According to r²SCAN on HSE06 geometries, Be replacing Ga adjacent to Li replacing Ga (Be_Ga–Li_Ga) in β-Ga2O3 (charge -2, spin 1/2, on the Ga site with 4 O at a mean 1.84 Å and the Ga site with 6 O at a mean 2.00 Å, about C1 symmetry, nucleus: Ga with 4 O at 1.81 to 1.86 Å, 3.37 Å from the atom with the most spin) (remark: the isotropic part lacks core polarization; in a test radical the isotropic part was over 25% off the all-electron value) has an isotropic hf interaction constant a of ⁶⁹Ga of -10.2 MHz and a ⁶⁹Ga anisotropic hyperfine parameter b (A∥ = a + 2b) of 0.52 MHz.

According to PBEsol on HSE06 geometries, Zn on Ga's site next to a vacancy of Ga in wurtzite GaN (P63mc) (charge -1, spin 3/2, about C1 symmetry, nucleus: Ga with 4 N at 1.93 to 1.95 Å, 5.16 Å from the atom with the most spin) (remark: the isotropic part lacks core polarization) has an isotropic hf interaction constant a of ⁶⁹Ga of -28.1 MHz and a ⁶⁹Ga anisotropic hyperfine parameter b (A∥ = a + 2b) of 1.05 MHz.